Simulation summary

When Ta in Im3̄m (+3% biaxial strain in the (001) plane) is calculated with spline MEAM (force field), the energy relative to the unstrained cell is 24.18 meV/atom and the mean in-plane stress, positive in tension is 6.536 GPa. We ran PBE on B2 ZnAu in Pm3̄m (+0.5% uniaxial strain along [111]) and found that its lowest optical phonon at the zone centre (negative if imaginary) is 151.9 cm⁻¹. When Hf2ZrTaN4 in I-4m2 is calculated with SevenNet-l3i5 (machine-learned potential), the lowest optical phonon at the zone centre (negative if imaginary) is 80.04 cm⁻¹. When Ir₃LaB₂ in P6/mmm is calculated with PET-MAD-S 1.6 (machine-learned potential), the formation energy is -0.71 eV/atom. When Si₂As₂O in Cmc2₁ is calculated with revTPSS, the hole mass (harmonic mean over directions) is 0.607 m_e. We ran PBEsol on TiWRuIr in P4mm and found that its resistivity times mean free path, ρλ (mean over directions) is 9.714 10⁻¹⁶ Ω m², its resistivity times mean free path, ρλ (in the basal plane) is 7.664 10⁻¹⁶ Ω m², its resistivity times mean free path, ρλ (along c) is 20.89 10⁻¹⁶ Ω m², its Poisson's ratio (Hill average) is 0.353, its longitudinal speed of sound in a polycrystal is 4.924 km/s and its transverse speed of sound in a polycrystal is 2.348 km/s. We ran r2SCAN on GeO₂ in Cc and found that its computed smallest direct gap is 4.210 eV. As measured, GeO2 (rutile, P42/mnm) has a band gap of 4.68 eV. We ran LDA on Ir₃Ag in Pm3̄m and found that its volume is 14.3 Å³/atom. When TiZrVC2 in R3m is calculated with PET-OMat-S (machine-learned potential), the formation energy is -0.58 eV/atom. When Ti2AlC MAX phase in P63/mmc (+1.5% biaxial strain in the (0001) plane) is calculated with PBEsol, the density of states within about 0.2 eV of the Fermi level is 0.334 states/eV per atom, the energy relative to the unstrained cell is 6.525 meV/atom and the mean in-plane stress, positive in tension is 5.043 GPa. When Ta₂CSi in Pmm2 is calculated with SCAN, the density of states within about 0.2 eV of the Fermi level is 0.502 states/eV per atom and the mean Fermi velocity is 3.544 10⁵ m/s. When Cd₂SrSi₂ in I4/mmm is calculated with WC, the density of states within about 0.2 eV of the Fermi level is 0.303 states/eV per atom. When CaZnO2 in I41/amd is calculated with r2SCAN, the density is 4.795 g/cm³, the mean distance to the nearest neighbour is 2.080 Å, the lattice constant a is 4.690 Å, the lattice constant c is 8.657 Å and the mean distance from the Ca site to its 6 nearest neighbours is 2.345 Å. When GaCuTi₂ in P4/mmm is calculated with PBEsol, the formation energy is -0.32 eV/atom. When wurtzite HgS in P6₃mc is calculated with PBE0, the computed band gap is 0.82 eV. In the lab, HgS (α (cinnabar, hexagonal), P3121) shows a band gap of 2.0 eV. We ran RPBE on c-BN (-2% biaxial strain in the (111) plane) and found that its mean electron effective mass is 0.39 m_e.